formula	system	functional	remark	shortest bond from adsorbate O to surface Mo [Å]	largest change in C-O bond length on adsorption [Å]	largest change in O-H bond length on adsorption [Å]	largest change in C-H bond length on adsorption [Å]
methanol adsorbed on clean Mo(110)	molecular adsorption, coverage 0.89 nm⁻²	r2SCAN+rVV10	at best metastable, as a reacted form is lower in r2SCAN+rVV10	2.25	0.024	0.008	-0.005